{"compound": "Hf1 Pd1 Zn4", "space_group": "P4/mmm, tetragonal", "system": "neutral zinc vacancy (13-fold site), vs. pure elements, 24 atoms/cell", "method": "BEEF-vdW", "remark": "doubtful: it includes the strain energy of another functional's geometry", "formation energy [eV]": 1.03}
{"compound": "Cd2 Te3 Zn1", "space_group": "P1, triclinic", "system": "neutral interstitial copper, vs. pure elements, 36 atoms/cell", "method": "r2SCAN", "formation energy [eV]": 2.26}
{"compound": "Ca1 Cu6 Mg6", "space_group": "C2/m, monoclinic", "system": "neutral magnesium vacancy (site 3 of 3), vs. pure elements, 26 atoms/cell", "method": "PBEsol", "formation energy [eV]": 1.07}
{"compound": "Pd5AuIn3", "space_group": "P63/mcm", "system": "neutral Pd vacancy (11-fold site), 36-atom cell, from the pure elements", "method": "vdW-DF-C09", "remark": "doubtful: it includes the strain energy of another functional's geometry", "formation energy [eV]": 0.73}